Computed values

| Formula | Case | Method | Remark | Vacuum level at the polarization's positive face minus that at its negative face [eV] |
|---|---|---|---|---|
| freestanding HfO2 membrane with (001) faces and 4 cation layers, derived from the polar oIII polymorph (Pca2_1) | P ∥ c, OH⁻(ads) on the P+ face and H⁺(ads) on the P− face, 1 of each per 26 Å² cell | PBEsol on r²SCAN+rVV10 geometries | not checked against measurements; sensitive to the arrangement of H | 0.01 |
| freestanding ZrO2 membrane with (011) faces and 8 cation layers, derived from the polar oIII polymorph (Pca2_1) | polar axis along c, 1 NH3 adsorbed on each surface per 38 Å² cell | LDA on r²SCAN+rVV10 geometries | not checked against measurements; it may have no barrier to the lower form; sensitive to the arrangement of H; only metastable | -1.81 |